formula; space group; system; theory; remark; result; measured
InGaNAs; Pc; 2/2 superlattice; MACE-MPA-0 (machine-learned potential); -; elastic Debye temperature 264.2 K; -
SnPbS2; Pmn2_1; 2/2 superlattice; GW (G₀W₀@PBE); -; calculated band gap 1.26 eV; SnPbS2 (Pnma): optical gap = 1.05 eV
KLaBi; Imm2; -; LAK; -; calculated band gap 0.00 eV; -
AgNbO3; R-3c; -; DFT-PBEsol; -; hole mass (harmonic mean over directions) 1.571 m_e; -
CaCdAsH; P4/mmm; 2/2 superlattice; MACE-MPA-0 (machine-learned potential); -; formation energy -0.36 eV per atom; -
In2GaAlAs2P2; Pm; 4 + 4 superlattice; DFT-PBEsol; -; volume 24.0 Å³ per atom; -
Zn3Cd3S2Se2Te2; Pm; 1/1 superlattice; DFT-r2SCAN; -; calculated band gap 0.96 eV; -
BiSbSe3; -; freestanding sheet; DFT-HSE06; doubtful; ionization potential 5.99 eV; -
MoSSe; -; freestanding sheet; DFT-PBEsol; doubtful; ionization potential 6.10 eV; -
ordered Hf1.5Zr1.5CN; R32; 1/1 superlattice; DFT-PBEsol; -; formation energy -1.17 eV per atom; -
CdCl2; -; freestanding sheet, double layer, interlayer rotation 180°, Cl at the Cd top site; rev-vdW-DF2; -; binding energy of the two layers 0.182 J/m²; -
LaLuGeI2; -; freestanding sheet, double layer, interlayer rotation 180°, I at the Lu top site; PBEsol+D3(BJ); doubtful; electron affinity 4.37 eV; -